{"compound": "monoclinic Ga2O3", "system": "O vacancy, oxygen site having 3 gallium neighbours, mean distance 1.91 Å, excess of spin-up over spin-down worth 0 μB at charge +2 and 1 μB at charge +1, charge +2 relaxed to a metastable form", "method": "DD-r²SCAN", "remark": "one charge is never the lowest (negative U); one vibration describes it poorly; from an extrapolated curve; such values missed their lab check", "Huang–Rhys factor S for relaxation in charge state +1 from the geometry of charge state +2": 86}
{"compound": "diamond cubic Si", "space_group": "Fd-3m, #227", "system": "H interstitial defect neighboring a Fe interstitial defect, M_tot = 2 μ_B at q = +1, M_tot = 3 μ_B at q = 0, metastable state at q = 0", "method": "r²SCAN", "remark": "one vibration describes it poorly; such values missed their lab check", "Huang–Rhys factor S for relaxation in charge state +1 from the geometry of charge state 0": 11, "effective phonon energy ħΩ in charge state +1, along the +1/0 configuration coordinate [meV]": 51, "effective phonon energy ħΩ in charge state 0, along the +1/0 configuration coordinate [meV]": 27}
{"compound": "monoclinic HfO2", "space_group": "P21/c, #14", "system": "substitutional Na impurity at the Hf site, M_tot = 1 μ_B at q = 0, M_tot = 0 μ_B at q = -1, metastable state at q = -1", "method": "HSE", "remark": "one vibration describes it poorly; such values missed their lab check", "Huang–Rhys factor S for relaxation in charge state 0 from the geometry of charge state -1": 62, "effective phonon energy ħΩ in charge state 0, along the 0/-1 configuration coordinate [meV]": 19, "Huang–Rhys factor S for relaxation in charge state -1 from the geometry of charge state 0": 49, "effective phonon energy ħΩ in charge state -1, along the 0/-1 configuration coordinate [meV]": 32, "FWHM at 0 K of the luminescence from electron capture by a centre of charge 0 [eV]": 0.47}
{"compound": "quartz (SiO2)", "space_group": "P3221, #154", "system": "H interstitial defect neighboring a substitutional As impurity at the Si site, net magnetization 0 μB (q = +2), 1 μB (q = +1)", "method": "HSE", "remark": "it has rearranged away from the named sites; one charge is never the lowest (negative U); the pair isn't bound at some charges; one vibration describes it poorly; such values missed their lab check", "Huang–Rhys factor S for relaxation in charge state +2 from the geometry of charge state +1": 38, "effective phonon energy ħΩ in charge state +2, along the +2/+1 configuration coordinate [meV]": 85, "Huang–Rhys factor S for relaxation in charge state +1 from the geometry of charge state +2": 32, "effective phonon energy ħΩ in charge state +1, along the +2/+1 configuration coordinate [meV]": 95, "FWHM at 0 K of the luminescence from electron capture by a centre of charge +2 [eV]": 0.53}
{"compound": "β-Si3N4", "system": "substitutional Se impurity at the N site, nitrogen site having 3 silicon neighbours, mean distance 1.73 Å, excess of spin-up over spin-down worth 0 μB at charge +1 and 1 μB at charge 0, charge +1 relaxed to a metastable form", "method": "r²SCAN", "remark": "one charge is never the lowest (negative U); one vibration describes it poorly; from an extrapolated curve; such values missed their lab check", "Huang–Rhys factor S for relaxation in charge state 0 from the geometry of charge state +1": 61}
{"compound": "2H-AlN", "system": "substitutional Si impurity at the N site, M_tot = 0 μ_B at q = +5, M_tot = 1 μ_B at q = +4, metastable state at q = +4", "method": "DD-r²SCAN", "remark": "the same atoms are lower as another defect; it has rearranged away from the named sites; one charge is never the lowest (negative U); an unsure charge correction; one vibration describes it poorly; such values missed their lab check", "Huang–Rhys factor S for relaxation in charge state +5 from the geometry of charge state +4": 47, "effective phonon energy ħΩ in charge state +5, along the +5/+4 configuration coordinate [meV]": 45, "Huang–Rhys factor S for relaxation in charge state +4 from the geometry of charge state +5": 53, "effective phonon energy ħΩ in charge state +4, along the +5/+4 configuration coordinate [meV]": 26}
{"compound": "α-Al2O3", "space_group": "R-3c, #167", "system": "substitutional Rh impurity at the Al site, net magnetization 2 μB (q = -2), 1 μB (q = -3)", "method": "HISS", "remark": "one charge is never the lowest (negative U); a lower electronic state was found; one vibration describes it poorly; such values missed their lab check", "Huang–Rhys factor S for relaxation in charge state -2 from the geometry of charge state -3": 77, "effective phonon energy ħΩ in charge state -2, along the -2/-3 configuration coordinate [meV]": 35, "Huang–Rhys factor S for relaxation in charge state -3 from the geometry of charge state -2": 40, "effective phonon energy ħΩ in charge state -3, along the -2/-3 configuration coordinate [meV]": 45, "FWHM at 0 K of the luminescence from hole capture by a centre of charge -3 [eV]": 0.59}
{"compound": "hexagonal GaN", "system": "substitutional F impurity at the N site, net magnetization 0 μB (q = +2), 1 μB (q = +1)", "method": "HISS", "remark": "one charge is never the lowest (negative U); one vibration describes it poorly; such values missed their lab check", "Huang–Rhys factor S for relaxation in charge state +2 from the geometry of charge state +1": 41, "effective phonon energy ħΩ in charge state +2, along the +2/+1 configuration coordinate [meV]": 31, "effective phonon energy ħΩ in charge state +1, along the +2/+1 configuration coordinate [meV]": 31, "FWHM at 0 K of the luminescence from hole capture by a centre of charge +1 [eV]": 0.51}
{"compound": "4H-SiC", "system": "H interstitial defect neighboring a substitutional N impurity at the C site, at a cubic (k) C lattice site, total spin moment 0 μB in the +2 charge state and 1 μB in the +1 charge state", "method": "DD-r²SCAN", "remark": "a lower electronic state was found; it has rearranged away from the named sites; one charge is never the lowest (negative U); the pair isn't bound at some charges; one vibration describes it poorly; from an extrapolated curve; such values missed their lab check", "Huang–Rhys factor S for relaxation in charge state +1 from the geometry of charge state +2": 19}
{"compound": "ZnGaInO4", "space_group": "P2/m, #10", "system": "substitutional S impurity at the O site, ordered-cation cell, O site, neighbours 2 Ga + 2 Zn, d_avg = 2.03 Å, M = 0 μB (q = +2), M = 1 μB (q = +1), metastable at q = +2", "method": "HISS", "remark": "one charge is never the lowest (negative U); a lower electronic state was found; one vibration describes it poorly; such values missed their lab check", "Huang–Rhys factor S for relaxation in charge state +2 from the geometry of charge state +1": 54, "effective phonon energy ħΩ in charge state +2, along the +2/+1 configuration coordinate [meV]": 41, "effective phonon energy ħΩ in charge state +1, along the +2/+1 configuration coordinate [meV]": 24}